Computed values

## In2Al2PSb3 (R3m), -3% biaxial strain in the (0001) plane, other dimensions held
HSE06 results
strain energy: 22.62 meV/atom
⟨σ∥⟩ (tension positive): -4.337 GPa

## La2SeO5 (Aem2), at 2 GPa
PBEsol results
remark: without LO-TO splitting
maximum zone-center phonon frequency (no LO-TO splitting): 798 cm⁻¹

## ordered AlAs0.5Sb0.5 (R3m), -0.5% axial strain in the [11-20] direction
PET-MAD-S 1.6 (machine-learned potential) results
strain energy: 0.147 meV/atom
uniaxial stress σ (positive in tension): -0.394 GPa

## MgCdZn3Se5 (R3m)
r2SCAN+D3(BJ) results
ΔHf: -0.92 eV/atom

## Ca2PdIn (P4/mmm)
r2SCAN-L results
atomic volume: 25.0 A^3/atom

## intermetallic Ca3In2Sn (Cmmm)
r2SCAN results
unscreened plasma energy averaged over polarisation directions: 4.204 eV
directionally averaged resistivity–mean free path product: 26.12 10⁻¹⁶ Ω m²

## AcCsSeTe (R3m)
PBEsol results
static relative permittivity: 12.2

## CsIrO2 (P-3m1)
RS-DDH results
calculated Eg^dir: 3.051 eV

## ordered Ta1.5Nb2.5Pt (Amm2), +2.4% shear, axes [010] and [100]
HSE06 results
density of states within about 0.2 eV of the Fermi energy: 0.840 states/eV per atom
strain energy: 1.716 meV/atom
shear stress τ: 1.165 GPa

## intermetallic TaRu2Al3 (P4mm)
PBEsol results
density of states within about 0.2 eV of the Fermi energy: 0.350 states/eV per atom
arithmetic mean of the Voigt and Reuss shear moduli: 109.6 GPa
Young's modulus (Voigt–Reuss–Hill average): 276.6 GPa
elastic stiffness c11: 336.3 GPa
elastic stiffness c12: 123.1 GPa
elastic stiffness c13: 141.1 GPa

## SrRuIrSi2 (I-4m2)
MS-PBEl results
density of states within about 0.2 eV of the Fermi energy: 0.449 states/eV per atom

## palladium silver selenide Pd5AgSe (P4/mmm)
HSE06 results
remark: without LO-TO splitting
maximum zone-center phonon frequency (no LO-TO splitting): 217 cm⁻¹